Simulation summary

## Y2InAlC [P4/mmm, No. 123]
r²SCAN results
reflectance (450 nm): 56 %
reflectance (550 nm): 54 %
reflectance (633 nm): 58 %
reflectance (650 nm): 57 %

## MgAg2Au2 [C2/m]
r²SCAN results
reflectance (450 nm): 60 %
reflectance (550 nm): 79 %
reflectance (633 nm): 86 %
reflectance (650 nm): 87 %

## Sc2IrPdAl4 [Amm2]
r²SCAN results
reflectance (450 nm): 46 %
reflectance (550 nm): 52 %
reflectance (633 nm): 55 %
reflectance (650 nm): 56 %

## CaPtGeSi2 [I4mm, No. 107]
r²SCAN results
reflectance (450 nm): 51 %
reflectance (550 nm): 47 %
reflectance (633 nm): 51 %
reflectance (650 nm): 52 %

## fluorite-type copper dialuminide
r²SCAN results
reflectance (450 nm): 63 %
reflectance (550 nm): 33 %
reflectance (633 nm): 25 %
reflectance (650 nm): 32 %

## YCuSi [P63/mmc]
r²SCAN results
reflectance (450 nm): 29 %
reflectance (550 nm): 47 %
reflectance (633 nm): 61 %
reflectance (650 nm): 62 %

## SrPtZnAl [R3m]
r²SCAN results
reflectance (450 nm): 53 %
reflectance (550 nm): 64 %
reflectance (633 nm): 68 %
reflectance (650 nm): 68 %

## SrRhIrAs2 [I-4m2]
r²SCAN results
reflectance (450 nm): 39 %
reflectance (550 nm): 38 %
reflectance (633 nm): 43 %
reflectance (650 nm): 43 %

## Cr2B (dichromium boride) [Pnma, No. 62]
r²SCAN results
reflectance (450 nm): 54 %
reflectance (550 nm): 53 %
reflectance (633 nm): 54 %
reflectance (650 nm): 54 %

## BaPt4Si12 [Im-3]
r²SCAN results
reflectance (450 nm): 44 %
reflectance (550 nm): 41 %
reflectance (633 nm): 48 %
reflectance (650 nm): 50 %

## Sc6BiSb2Te3 [C2/m, No. 12]
r2SCAN+rVV10 results
reflectance (450 nm): 36 %
reflectance (550 nm): 36 %
reflectance (633 nm): 34 %
reflectance (650 nm): 34 %

## La3Ir2PdSn3 [P-62m, No. 189]
r²SCAN results
reflectance (450 nm): 48 %
reflectance (550 nm): 50 %
reflectance (633 nm): 50 %
reflectance (650 nm): 51 %